First-principles data

- amorphous In-Ga-Zn oxide (In:Ga:Zn = 4:2:3), Zn atom (bonded to 4 O; 3.52 Å from the defect) at an O vacancy holding two H (charge +2; as one H on metal and a hydroxyl; the missing O was bonded to 1 In, 1 Ga and 2 Zn; nearest metals Ga at 1.8 Å, Zn at 2.1 Å, In at 2.5 Å, Zn at 2.9 Å and Zn at 3.5 Å): LAK on r2SCAN geometries (remark: such values missed their lab check; a learned potential made the glass) ⁶⁷Zn C_Q 4.4 MHz
- amorphous phase of In-Ga-Zn-O with 2:1:2 cation stoichiometry, Zn atom (bonded to 4 O; 3.77 Å from the defect) at interstitial H (charge -1; as H on metal; nearest metals Zn at 1.7 Å, In at 1.8 Å, In at 2.4 Å, In at 3.1 Å and Zn at 3.6 Å): r2SCAN meta-GGA (remark: such values missed their lab check; a learned potential made the glass; usually not the lowest form at this charge) ⁶⁷Zn C_Q -24.2 MHz, quadrupolar asymmetry parameter ηQ 0.56
- amorphous In-Ga-Zn oxide (In:Ga:Zn = 1:2:1), Zn atom (bonded to 4 O at 1.89 to 2.00 Å), defect-free, quenched sample 2: r2SCAN meta-GGA (remark: such values missed their lab check; a learned potential made the glass; the sign means little, as η is near 1) ⁶⁷Zn C_Q -12.0 MHz, quadrupolar asymmetry parameter ηQ 0.96
- amorphous phase of In-Ga-Zn-O with 1:3:6 cation stoichiometry, Zn atom (bonded to 4 O; 3.60 Å from the defect) at an O vacancy (charge 0; the missing O was bonded to 2 Ga and 2 Zn; nearest metals Ga at 1.4 Å, Ga at 1.6 Å, Zn at 2.1 Å, Zn at 2.5 Å and Zn at 3.3 Å): LAK on r2SCAN geometries (remark: such values missed their lab check; a learned potential made the glass) ⁶⁷Zn C_Q -14.1 MHz